LDA+U gives trisodium vanadate (Na₃VO₄) (space group I-42m, No. 121) (remark: without LO-TO splitting) a highest-frequency Γ mode without LO–TO splitting of 839 cm⁻¹.
HSE06 gives FeMnSi₄ (space group P4/mmm, No. 123) a volume of 12.4 Å³/atom.
TASK predicts that α-PbO2-type germanium oxide (-1.5% biaxial strain in the (001) plane) has a calculated E_gap of 3.73 eV. As measured, unstrained GeO2 (rutile, P42/mnm) has a band gap of 4.68 eV.
r2SCAN+rVV10 predicts that Al₃CuPt₂Y₃ (space group P-62m, No. 189) has a calculated E_gap of 0.00 eV.
PET-MAD-S 1.6+D3(BJ) (machine-learned potential) predicts that Hg₂Cd₃S₂Te₃ (space group Imm2, No. 44) has a Hill-averaged shear modulus G_H of 14.04 GPa, an E_VRH of 38.26 GPa, a Poisson's ratio from the Hill-averaged bulk and shear moduli of 0.363, a polycrystalline P-wave velocity of 3.179 km/s, a polycrystalline shear wave velocity of 1.475 km/s and a θ_D^el of 158.3 K.
HSE06 predicts that InBSb₂ (space group P-4m2, No. 115) (+2% uniaxial strain along [100]) has an E_strained − E_unstrained of 2.975 meV atom⁻¹ and a longitudinal stress in uniaxial tension (+) or compression (−) of 1.828 GPa.
r2SCAN+rVV10 gives Nb₂W₂Te₅Se₃ (space group Pm, No. 6) a volume of 24.6 Å³/atom.
r2SCAN+SOC gives Pd2InCu3 (space group P4/mmm) (on the lattice of Pd2AgCu3) a near-Fermi-level density of states (DOS, window half-width ≈ 0.2 eV) of 0.312 states/eV per atom.